Simulation summary

When IrTi5 (Cmmm) is calculated with r²SCAN, the mean atomic volume is 16 Å³/atom.
We ran r²SCAN+rVV10 on C44H30N4 (P-1) and found that its energy above hull (E_hull) is 196 meV/atom, its cohesive energy is 5.45 eV/atom and its crystallographic density D_x is 1.36 g cm⁻³.
We ran r²SCAN on K4Nb2O23Si8 (P-1) and found that its elastic constant C24 is -0.6 GPa, its elastic constant C25 is 0.7 GPa, its elastic constant C26 is -14.1 GPa, its elastic constant C34 is 1.3 GPa, its elastic constant C35 is -4.5 GPa and its elastic constant C36 is -2.0 GPa.
We ran r²SCAN on Ta2FeCoRh2Zn2 (P-4m2) and found that its site-projected magnetic moment of Ta is 0.10 Bohr magnetons, its site-projected magnetic moment of Fe is -1.65 Bohr magnetons and its site-projected magnetic moment of Co is 1.42 Bohr magnetons.